Computed values

Calculations on CdHg2Zn2Se5 (space group R3m) (R3m order with 12% unlike pairs) with LDA (remark: doubtful: it includes the strain energy of another functional's geometry) yield a configurational energy relative to the ordered R3m structure containing 0% unlike pairs of -0.082 meV per atom.